formula & space group & method & theoretical minimum direct energy gap [eV] & theoretical E$_{gap}$ with SO coupling [eV] \\
\hline
Na$_7$Y$_2$(P$_3$O$_{10}$)(P$_2$O$_7$)$_2$ & P2/c & HSE06 & 6.76 & 6.76 \\